First-principles data

DFT (r2SCAN) predicts that a substitutional vanadium impurity at the Fe site (site 2 of 2) in iron disilicide (FeSi₂) (No. 64) (1 out of 16) has a cell spin magnetic moment of 1 Bohr magnetons and a maximum atom-resolved spin moment of 0.370 Bohr magnetons. DFT (PBEsol) predicts that a neutral O-site vacancy (V(O)) (site 2 of 2) in HCrO₂ (No. 9) (calculated in a cell of 32 atoms) (remark: doubtful: it relaxed to a cell whose proportions differ from the given one's by over 8%) has a cell spin magnetic moment of 0.000 Bohr magnetons and a maximum atom-resolved spin moment of 2.611 Bohr magnetons. DFT (r2SCAN) gives Na substituting for V (site 2 of 4) in SrV4O10 (P-1) (1 in 8) (remark: doubtful) a cell spin magnetic moment of 0.000 Bohr magnetons and a maximum atom-resolved spin moment of 0.886 Bohr magnetons. DFT (PBEsol) gives a neutral N-site vacancy (V(N)) in Hf₂TiInN (No. 123) (calculated in a cell of 30 atoms) (remark: doubtful: the moment doesn't fit the electron count, so bands are partly filled on this k-mesh) a cell spin magnetic moment of 2.332 Bohr magnetons and a maximum atom-resolved spin moment of 0.211 Bohr magnetons. PBEsol+SOC predicts that a substitutional Cu impurity at the Si site (Cu(Si)) in naquite (iron monosilicide) (1 out of 16) (remark: doubtful: the moment doesn't fit the electron count, so bands are partly filled on this k-mesh) has a cell spin magnetic moment of 15.18 Bohr magnetons, a maximum atom-resolved spin moment of 1.623 Bohr magnetons and a maximum absolute local orbital moment of 0.052 Bohr magnetons. DFT (r2SCAN) predicts that Sb substituting for Ni (site 1 of 2) in CsNiF3 (R3m) (1 in 6) (remark: doubtful: the moment doesn't fit the electron count, so bands are partly filled on this k-mesh) has a cell spin magnetic moment of 1.998 Bohr magnetons and a maximum atom-resolved spin moment of 1.734 Bohr magnetons. DFT (PBEsol) gives a substitutional Zn impurity at the Al site (Zn(Al)) in TaIrCoAl (No. 160) (1 out of 8) (remark: doubtful: the moment doesn't fit the electron count, so bands are partly filled on this k-mesh) a cell spin magnetic moment of 0.700 Bohr magnetons and a maximum atom-resolved spin moment of 1.280 Bohr magnetons. DFT (PBEsol) gives a substitutional Bi impurity at the Be site (Bi(Be)) in wurtzite-derived beryllium silicon nitride (1 out of 8) a cell spin magnetic moment of 0.969 Bohr magnetons and a maximum atom-resolved spin moment of 0.117 Bohr magnetons.